DFT results

bare C54-TiSi2(001) versus amorphous SiO2 with 4.1 OH per nm², initial uptake of HfCl4 after the inhibitor butylphosphonic acid (100 Pa; a full layer wherever it stays), precursor at 10 Pa | transition-state theory on r²SCAN+rVV10 (no better than guessing on published processes) (remark: this method missed its lab check on sticking probabilities; first steps on ideal surfaces, not a film's selectivity; one patch of a glass that a learned potential made; the slab has a lower form; this approach missed its lab check on selectivity; uptake on SiO2 may be too high; uptake on TiSi2(001) may be too low) | lg of the uptake rate on TiSi2(001) relative to that on SiO2, at 150 °C 0.0 | lg of the uptake rate on TiSi2(001) relative to that on SiO2, at 250 °C 0.0 | lg of the uptake rate on TiSi2(001) relative to that on SiO2, at 350 °C -0.1